We ran GFN1-xTB (tight binding) on Ge1 Si2 Sn1 in P-4m2 (+2% (001) biaxial strain) and found that its strain-induced change in total energy is 5.453 meV atom⁻¹ and its mean in-plane stress (negative in compression) is 1.738 GPa.